an isolated H adatom on Rh(111) was studied in transition-state theory on PBEsol (remark: the same calculation in r2SCAN+rVV10 missed its lab check on barriers; only a scale, as the barrier is under 3 kT), where its jump rate per path along the easiest diffusion direction at 250 °C equals 9.9e+11 s⁻¹ and its jump rate per path along the easiest diffusion direction at 400 °C equals 1.8e+12 s⁻¹.
Within ωB97M-V//ωB97X-D3(BJ), gaseous CoCl(NH2) (name: amidochlorocobalt) is found to have a proportion of Co 3d character in the extra electron's orbital in the optimised anion structure of 62 %, a proportion of Co 4s character in the extra electron's orbital in the optimised anion structure of 34 % and a √⟨r²⟩ of the excess-electron orbital at the anion's equilibrium structure of 1.4 angstrom.
the N2/Mo(321) adsorption system was studied in RPBE//rev-vdW-DF2 (remark: the same calculation in rev-vdW-DF2 missed its lab check on binding energies), where its harmonic free energy of adsorption at 10 Pa and 200 °C equals 0.21 eV, its harmonic free energy of adsorption at 10 Pa and 300 °C equals 0.47 eV and its harmonic free energy of adsorption at 10 Pa and 400 °C equals 0.72 eV.
Within r2SCAN ΔSCF on r2SCAN+rVV10 geometries, an O atom (in O2; bonded to O, and to Ge of the surface) of reacted O3 (split into O (on Si) and O2 (on Ge and Si)) on (2×1)-reconstructed Si0.5Ge0.5(100) with each dimer atom capped by a single H (coverage = 0.82/nm2) (remark: not checked against measurements; one random arrangement of the alloy; other products may be lower; less sure, as electrons probably drifted into a level that the hole pulls down) is found to have an O 1s binding energy shift relative to O bonded to O in gas-phase O3 of -5.09 eV and an O 1s binding-energy shift due to final-state effects (relative to O bonded to O in O3 gas) of -3.27 eV.
Within HSE06 hybrid DFT, Ru at the Ti position in tetragonal PTO is found to have a distance between Ru and its nearest neighbor O in the -2 charge state of 2.07 angstrom and a distance of the Ru atom from the lattice site, charge -2 of 0.37 angstrom.
the surface reaction cyclo[CH(SiCl2)CHCHCHCH](ads) → cyclo[CH(SiCl)CHCHCHCH](ads) + Cl(ads) on tetragonal MoSi2(112) (Si termination) was studied in harmonic transition-state theory on rev-vdW-DF2 (remark: this method missed its lab check on barriers; the surface itself rearranges), where its decadic logarithm of the forward rate coefficient in s⁻¹ at 200 °C equals 4.1, its decadic logarithm of the forward rate coefficient in s⁻¹ at 300 °C equals 5.6, its decadic logarithm of the forward rate coefficient in s⁻¹ at 400 °C equals 6.7 and its lg(k_rev/s⁻¹) at 300 °C, site-normalised, unit coverages equals 4.7.
A Ga atom (bonded to 6 O; 3.82 Å from the defect) at an O vacancy holding one H (charge +1; as H on metal; the missing O was bonded to 4 Ga; nearest metals Ga at 1.8 Å, Ga at 2.1 Å, Ga at 2.2 Å, Ga at 2.3 Å and Ga at 3.4 Å) in amorphous Ga2O3 was studied in LAK on r2SCAN geometries (remark: such values missed their lab check; a learned potential made the glass), where its ⁷¹Ga quadrupole coupling constant (C_Q) equals -12.5 MHz.
The band of the O-H stretch of hydrogen-bonded OH bonded to two Hf (4 modes per cell) on aminated monoclinic HfO2(001), with 3.8 bridging NH2 and 3.8 bridging OH per nm² (cell area 1.1 nm²) was studied in GGA-PBEsol, where its average interatomic distance in the bonds that stretch equals 1.020 angstrom.